DFT results

| compound | symmetry | system | method | result |
|---|---|---|---|---|
| Si2CGe | Cm, No. 8 | under biaxial strain of -2% in the (010) plane | DFT (PBEsol) | energy relative to the unstrained structure 8.212 meV/atom; average in-plane stress (σxx + σyy)/2 (tensile > 0) -4.095 GPa |
| ordered Hf1.5Zr1.5O | C2, No. 5 | under biaxial strain of -2% in the (001) plane | SevenNet-l3i5 (machine-learned potential) | energy relative to the unstrained structure 8.563 meV/atom; average in-plane stress (σxx + σyy)/2 (tensile > 0) -3.945 GPa |
| ordered Ga0.75Al0.25N | P-43m, No. 215 | under biaxial strain of -0.8% in the (001) plane | DFT (PBEsol) | energy relative to the unstrained structure 1.235 meV/atom; average in-plane stress (σxx + σyy)/2 (tensile > 0) -2.155 GPa |
| Al6Ru3Ti | Amm2, No. 38 | +2% biaxial (010) strain at constant perpendicular cell length | PET-MAD-S 1.6 (machine-learned potential) | energy relative to the unstrained structure 12.33 meV/atom; average in-plane stress (σxx + σyy)/2 (tensile > 0) 6.651 GPa |
| Pb2Zn3P2O2 | I4/mmm | -3.6% uniaxial strain along [100] | PET-OMat-S+D3(BJ) (machine-learned potential) | energy relative to the unstrained structure 7.539 meV/atom; tension-positive uniaxial stress -4.185 GPa |
| NiCo5Ta2Ti2 | P4mm, No. 99 | +1% uniaxial deformation along [001] | PET-OMat-S (machine-learned potential) | energy relative to the unstrained structure 0.752 meV/atom; tension-positive uniaxial stress 1.829 GPa |
| Zr4CN3 | Pm-3m | -1.5% biaxial strain in the (001) plane | PET-MAD-S 1.6 (machine-learned potential) | energy relative to the unstrained structure 9.685 meV/atom; average in-plane stress (σxx + σyy)/2 (tensile > 0) -8.753 GPa |
| Pd6GeBi | R-3m, No. 166 | under biaxial strain of +3% in the (0001) plane | MACE-MPA-0 (machine-learned potential) | energy relative to the unstrained structure 18.13 meV/atom; average in-plane stress (σxx + σyy)/2 (tensile > 0) 5.611 GPa |
| rutile SnO2 | P42/mnm | +2.4% shear strain between [100] and [001] | DFT (PBEsol) | energy relative to the unstrained structure 1.958 meV/atom; shear stress 2.134 GPa |
| MoTiN2 | Pmm2, No. 25 | under biaxial strain of +1% in the (100) plane | PET-OMat-S (machine-learned potential) | energy relative to the unstrained structure 4.249 meV/atom; average in-plane stress (σxx + σyy)/2 (tensile > 0) 6.590 GPa |
| RuZrSr2O6 | I4/m, No. 87 | +1% uniaxial deformation along [001] | MACE-MPA-0 (machine-learned potential) | energy relative to the unstrained structure 0.939 meV/atom; tension-positive uniaxial stress 2.218 GPa |
| cubic perovskite ZrBaO3 | - | +2% uniaxial deformation along [111] | MACE-MPA-0 (machine-learned potential) | energy relative to the unstrained structure 3.634 meV/atom; tension-positive uniaxial stress 3.757 GPa |
| Ti2WHf2C5 | R3m, No. 160 | +2.25% strain along the [1-100] axis, no transverse cell relaxation | MACE-MPA-0 (machine-learned potential) | energy relative to the unstrained structure 8.494 meV/atom; tension-positive uniaxial stress 10.60 GPa |
| CdZnW2O8 | P2 | +1.5% biaxial strain in the (010) plane | DFT (PBEsol) | energy relative to the unstrained structure 3.373 meV/atom; average in-plane stress (σxx + σyy)/2 (tensile > 0) 3.241 GPa |
| ordered Mg0.2Cd0.8Te | Imm2, No. 44 | under biaxial strain of +1.2% in the (010) plane | DFT (PBE) | energy relative to the unstrained structure 1.667 meV/atom; average in-plane stress (σxx + σyy)/2 (tensile > 0) 0.707 GPa |
| TiSi2O6 | C222, No. 21 | under biaxial strain of -2% in the (001) plane | DFT (PBEsol) | energy relative to the unstrained structure 3.991 meV/atom; average in-plane stress (σxx + σyy)/2 (tensile > 0) -1.998 GPa |
| C | R-3m | -3% biaxial strain in the (0001) plane | GFN1-xTB (tight binding) | energy relative to the unstrained structure 78.89 meV/atom; average in-plane stress (σxx + σyy)/2 (tensile > 0) -51.73 GPa |
| Al2AsSb | R3m | -0.75% biaxial strain in the (0001) plane | MACE-MPA-0 (machine-learned potential) | energy relative to the unstrained structure 1.097 meV/atom; average in-plane stress (σxx + σyy)/2 (tensile > 0) -0.899 GPa |
| HfGeW2O10 | Pmm2, No. 25 | -3% biaxial (001) strain at constant perpendicular cell length | SevenNet-l3i5 (machine-learned potential) | energy relative to the unstrained structure 36.40 meV/atom; average in-plane stress (σxx + σyy)/2 (tensile > 0) -15.26 GPa |
| Al3NPAs | P3m1, No. 156 | -0.75% uniaxial deformation along [0001] | vdW-DF-cx | energy relative to the unstrained structure 0.370 meV/atom; tension-positive uniaxial stress -1.062 GPa |
| B1 AgCl | - | -0.75% uniaxial deformation along [110] | DFT-LDA | energy relative to the unstrained structure 0.049 meV/atom; tension-positive uniaxial stress -0.081 GPa |
| ordered Mg0.5Zn0.5O | P-4m2, No. 115 | under biaxial strain of +1% in the (001) plane | SCAN | energy relative to the unstrained structure 0.752 meV/atom; average in-plane stress (σxx + σyy)/2 (tensile > 0) 0.959 GPa |
| NbAs | I41md | -1.5% uniaxial strain along [100] | DFT (PBEsol) | energy relative to the unstrained structure 2.084 meV/atom; tension-positive uniaxial stress -2.664 GPa |
| Si2GeSn | R3m | -1% uniaxial strain along [11-20] | DFT (r2SCAN) | energy relative to the unstrained structure 0.938 meV/atom; tension-positive uniaxial stress -1.223 GPa |